First-principles data

Within PBEsol on r2SCAN+rVV10 geometries, Si substituting for Hf at the 180° domain wall on (010) in ferroelectric orthorhombic (Pca2_1) HfO₂ (tetragonal-preserving, in-register wall, +1% biaxial strain normal to the polar direction, q=0, defect at (0, 0, 0) in non-polar parent coordinates, wall area per defect 53 Å²) (remark: not checked against measurements) is found to have an absolute value of the defect energy difference between the two domains of 0.000 eV.
Within r2SCAN on r2SCAN+rVV10 geometries, Si_Hf–V_O complex at the 180° (100) domain wall in orthorhombic Pca2_1 Hf₀.₅Zr₀.₅O₂ (tetragonal pattern of opposite sign on the two sides, aligned polar layers, cation types alternating layer by layer along c, two-site defect carrying charge 0 at (0, 0, 0) and (0.25, -0.25, 0.25) in the high-symmetry nonpolar cell, 3-coordinate O position, 1 defect per 51 Å² of DW) (remark: not checked against measurements; the defect partly reverses its neighbours) is found to have an absolute value of the defect energy difference between the two domains of 0.032 eV.